{"formula": "InGa₃AlN₅", "sg": "Cm, No. 8", "xc": "PBE", "shortest distance from N to its first shell of neighbours [Å]": 1.884, "longest distance from N to its first shell of neighbours [Å]": 2.173}